rhombohedral Sc2O3 (R3m), (11-20) surface, 6.8 Å film / PW91 (remark: doubtful: it includes the strain energy of another functional's geometry) / surface energy γ: 1.08 J/m²
orthorhombic SrGa2In2 (Imm2), (0 1 0) surface, 7.3 Å film / PET-OMat-S (machine-learned potential) / surface energy γ: 0.47 J/m²
α-Ga2O3, (0001) surface, 4.5 Å film / rSCAN (remark: doubtful: it includes the strain energy of another functional's geometry) / surface energy γ: 1.45 J/m²
purple plague (AuAl2) (Fm-3m), (1 1 0) surface, 6.4 Å film / DFT-PBE / surface energy γ: 1.12 J/m²
SrZn2Si2 (Imm2), (010) surface, 8.9 Å film / MACE-MPA-0 (machine-learned potential) / surface energy γ: 0.62 J/m²
hexagonal NaMo3Se3 (P63/m), (0001) surface, 11.3 Å film / SevenNet-0+D3(BJ) (machine-learned potential) / surface energy γ: 1.14 J/m²
TiW4 (C2/m), (100) surface, 12.9 Å film / PET-OMat-S (machine-learned potential) / surface energy γ: 3.35 J/m²
orthorhombic AgCu2Sn (Pmn21), (1 0 0) surface, 6.7 Å film / DFT-PBEsol / surface energy γ: 0.96 J/m²
Ta2WCN2 (Amm2), (010) surface, 18.4 Å film / PET-OMAD-S (machine-learned potential) / surface energy γ: 3.26 J/m²
rock salt PbSe (Fm-3m), (1 1 0) surface, 11.0 Å film / revTPSS (remark: doubtful: it includes the strain energy of another functional's geometry) / surface energy γ: 0.48 J/m²
M'-YTaO4 (P2/c), (010) surface, 16.6 Å film / PET-MAD-S 1.6 (machine-learned potential) / surface energy γ: 0.85 J/m²
cubic Li2AgSn (Fm-3m), (1 1 0) surface, 6.9 Å film / PET-OMat-S (machine-learned potential) / surface energy γ: 0.59 J/m²
monoclinic In2Ga2AlAs5 (Cm), (0 1 0) surface, 8.2 Å film / DFT (LDA) / surface energy γ: 0.72 J/m²
L10 NiFe (P4/mmm), (1 1 0) surface, 10.5 Å film / EAM (force field) / surface energy γ: 1.90 J/m²
δ-WN, (11-20) surface, 4.3 Å film / PET-OMAD-S (machine-learned potential) / surface energy γ: 2.23 J/m²
hexagonal HfNi3 (P63/mmc), (0001) surface, 12.9 Å film / RPBE (remark: doubtful: it includes the strain energy of another functional's geometry) / surface energy γ: 1.82 J/m²
tiemannite (HgSe), (1 1 0) surface, 15.5 Å film / PET-OMat-S+D3(BJ) (machine-learned potential) / surface energy γ: 0.31 J/m²
trigonal TaCo2Cu (P3m1), (11-20) surface, 4.0 Å film / PET-OMat-S (machine-learned potential) / surface energy γ: 1.87 J/m²
η-AuSn4 (Ccce), (0 0 1) surface, 10.0 Å film / DFT-PBEsol (remark: doubtful: it includes the strain energy of another functional's geometry) / surface energy γ: 0.67 J/m²
hexagonal Li3P (P63/mmc), (10-10) surface, 3.6 Å film / DFT-PBEsol / surface energy γ: 0.97 J/m²
tetragonal Nb5Te4 (I4/m), (0 0 1) surface, 3.6 Å film / PET-MAD-S 1.6 (machine-learned potential) / surface energy γ: 1.18 J/m²
rhombohedral Bi (R-3m), (0001) surface, 19.2 Å film / PET-MAD-S 1.6 (machine-learned potential) / surface energy γ: 0.17 J/m² [experiment: Bi (phase not stated): mean surface energy 0.5 J/m² (513 K)]
cubic OsSe2 (Pa-3), (0 0 1) surface, 11.9 Å film / PET-OMAD-S (machine-learned potential) / surface energy γ: 1.23 J/m²
trigonal ordered Hg0.5Zn0.5Se (P3m1), (11-20) surface, 6.2 Å film / DFT-PBE (remark: doubtful: it includes the strain energy of another functional's geometry) / surface energy γ: 0.14 J/m²
hexagonal Ti3Pb (P63/mmc), (0001) surface, 7.1 Å film / DFT-PBE (remark: doubtful: it includes the strain energy of another functional's geometry) / surface energy γ: 1.39 J/m²
hexagonal TaGe2 (P6222), (0001) surface, 11.2 Å film / DFT-PBEsol / surface energy γ: 2.03 J/m²
trigonal YIn2N3 (P-3m1), (10-10) surface, 5.9 Å film / DFT-PBE / surface energy γ: 2.06 J/m²
monoclinic PbSnS2 (C2/m), (1 0 0) surface, 20.6 Å film / PET-OMat-S (machine-learned potential) / surface energy γ: 0.21 J/m²
α-Zr (P63/mmc), (0001) surface, 7.8 Å film / DFT-r2SCAN (remark: doubtful: it includes the strain energy of another functional's geometry) / surface energy γ: 1.80 J/m² [experiment: Zr (α (hcp), P63/mmc): mean surface energy 1.9 J/m²]
tetragonal NbP (I41md), (1 1 0) surface, 8.2 Å film / DFT-PBEsol / surface energy γ: 2.50 J/m²
hexagonal RuIr (P-6m2), (11-20) surface, 5.4 Å film / DFT-PBE (remark: doubtful: it includes the strain energy of another functional's geometry) / surface energy γ: 3.36 J/m²
MgAl4 (R-3m), (10-11) surface, 10.1 Å film / DFT (LDA) (remark: doubtful: it includes the strain energy of another functional's geometry) / surface energy γ: 1.03 J/m²